We ran r²SCAN on HSE06 geometries on a Fe interstitial defect (Fe_i) in diamond cubic Si (charge 0, spin 1, about Td symmetry, nucleus: Si with 4 Si at 2.35 to 2.36 Å, 4.72 Å from the atom with the most spin, mean of 4 alike) (remark: the isotropic part lacks core polarization) and found that its isotropic part of the ²⁹Si hyperfine tensor is 1.40 MHz and its axial component b of the ²⁹Si hyperfine tensor (A∥ = a + 2b) is -0.23 MHz. We ran r²SCAN+rVV10 on r²SCAN geometries on amorphous SiO2 with one added Fe atom (mean over cells' lowest sites) (remark: not checked against measurements; a learned potential made the glass) and found that its (2+/+) charge transition level above the VBM is 2.58 eV, its (+/0) charge transition level above the VBM is 3.52 eV and its (0/-) charge transition level above the VBM is 5.24 eV. When dissociative electron capture by gaseous ZrF2Cl2 to give ZrF2Cl + Cl⁻ is calculated with PBE0-D3(BJ)//ωB97X-D3(BJ) (remark: not checked against measurements), the thermochemical reaction threshold ΔE(0 K) is 1.45 eV. We ran r²SCAN+rVV10 on gallium-doped wurtzite Al0.83Sc0.17N (16.7% of cation sites) (stress-free, one quasi-random Al32Sc8Ga8N48 cell, uniform polarization reversal through the layered hexagonal structure) (remark: this method missed its lab check; real films switch at far lower fields) and found that its intrinsic coercive field from the maximum slope of the switching path, forward is 25.4 MV/cm and its backward-switching intrinsic Ec, from the steepest gradient of the energy–polarization path is 25.2 MV/cm. We ran PW6B95-D3(BJ)//ωB97X-D3(BJ) on the abstraction reaction NiCl2 + H → NiCl + HCl in the gas phase (remark: the same calculation in ωB97M-V missed its lab check on activation energies; the saddle lies below the separated products) and found that its activation enthalpy ΔH‡ at 298 K for the doublet pathway from isolated reactants is -137.0 kJ/mol. We ran LAK + Landauer transport on the Σ3 (552)/(112)[1-10] asymmetric tilt grain boundary in fcc Cu (remark: the same calculation in r2SCAN missed its lab check) and found that its area-specific resistance is 0.0979 fΩ m², its mean electron reflectance with the (552) grain as the incident side is 10.9 %, its mean electron reflectance with the (112) grain as the incident side is 9.11 % and its Landauer conductance per unit area is 1.023 ×10¹⁵ S/m². When the ligand transfer F* + AlCl(CH3)2 → CH3* + AlFCl(CH3), which hands CH3 to a top Al atom (originally bonded to 4 F and 2 O) on AlOF in the amorphous phase (1.39 nm² cell) is calculated with ωB97M-V//r²SCAN+rVV10 (remark: not checked against measurements; one site of one small amorphous model; other bonds change too; the starting site has a lower form), the adsorption energy of the reactant in the initial state, negative when bound is -1.76 eV. When the metathesis reaction TiBr4 + AlH(CH3)2 → TiHBr3 + Al(CH3)2Br in the gas phase is calculated with ωB97X-D3(BJ), the ΔS of reaction at 1 bar and 298 K is 20.1 J/(mol K) and the zero-point energy correction to the reaction enthalpy is 1.3 kJ/mol. When the reaction OH(surface) + HF(g) → F(surface) + H2O(g) on rearranged form of hydroxylated hexagonal La2O3(0001), with OH, after replacing 2.5 OH per nm² by F (1.20 nm² cell) is calculated with r²SCAN+rVV10 (remark: not checked against measurements), the mean differential reaction energy over the range from zero to this coverage is -0.92 eV and the coverage-averaged reaction energy, 0.8 nm⁻² → this coverage is -0.92 eV. When a freestanding (101)-oriented tetragonal HfO2 (P42/nmc) thin film with a thickness of 5 cation layers (indexed on a 3.6 × 3.6 × 5.2 Å cell, with 1 H2O taken up on each face per 45 Å² cell) is calculated with r²SCAN+rVV10 (remark: not checked against measurements; sensitive to the arrangement of H; the k-mesh can miss a band edge), the EA (bulk band edge, mean of both faces) is 2.05 eV. We ran PBE0-D3(BJ)//ωB97X-D3(BJ) on the gas-phase dissociative ionization e⁻ + Ti(NEtMe) → Ti + NEtMe⁺ (rearranged) + 2 e⁻ (remark: not checked against measurements; a ground state's spin is unsure) and found that its thermochemical reaction threshold ΔE(0 K) is 8.36 eV. We ran ωB97X-D3(BJ) on the gas-phase protolysis Ir(C2H4)2Cp + HCl → Ir(C2H4)2Cl + CpH and found that its r_Ir–Cl (new bond in product 1) is 2.28 Å, its Mayer bond index for the Ir-Cl bond formed in the first product is 0.83, its q_Ir (Hirshfeld, product 1) is 0.27 e, its r(H–C) for the bond formed in the second product is 1.11 Å and its MBO(H–C) for the new bond in the second product is 0.92. When a surface O atom (bonded to 2 Zr, and to Si of the adsorbate; 0.2 Å above the adsorbate-free surface's top heavy atom) beside reacted Si2Cl6 (split into Cl4Si2 (on O and Zr) and 2 × Cl (on Zr)) on bare (-111) surface of monoclinic ZrO2 (coverage 0.75 per nm²) is calculated with PBEsol ΔSCF on r²SCAN+rVV10 geometries (remark: its lab check passed, but had no case like this; other products may be lower), the binding energy Eb of the oxygen 1s level with respect to the vacuum level of the surface without adsorbates (calibrated to one measured line) is 536.62 eV and the O 1s relative binding energy (substrate line set to zero) is 1.28 eV. When the surface reaction CH3N(CH3)CH2CHN(CH3)CH3(ads) + O(ads) → CH3N(CH3)CHCHN(CH3)CH3(ads) + OH(ads) on Co(0001) is calculated with harmonic transition-state theory on rev-vdW-DF2 (remark: this method missed its lab check on barriers), the log10 of the forward rate constant in s⁻¹ at 200 °C, per site at unit coverages is 3.0, the log10 of the forward rate constant in s⁻¹ at 300 °C, per site at unit coverages is 4.8, the log10 of the forward rate constant in s⁻¹ at 400 °C, per site at unit coverages is 6.1 and the log10 of the reverse rate coefficient in s⁻¹ per surface site at 300 °C, for unit coverages of the reacting species is 4.3. We ran scalar-relativistic Hartree-Fock on the isolated neutral Al–Pt diatomic system (lowest electronic state found, relative to the separate atoms) (remark: not checked against measurements) and found that its interaction energy ΔE_int at 0.6 Å is 816.1 eV, its interaction energy ΔE_int at 0.7 Å is 482.5 eV and its interaction energy ΔE_int at 0.8 Å is 297.3 eV. When the etch step Cl2(g) → Cl (on 1 Pt) + Cl (on 3 Pt) (Cl2 breaking its Cl-Cl bond) on bare Pt(111) (1.07 nm² cell) is calculated with r²SCAN+rVV10 (remark: not checked against measurements; its electronic state is in doubt), the ΔE from the separated reactants to the product is -3.09 eV.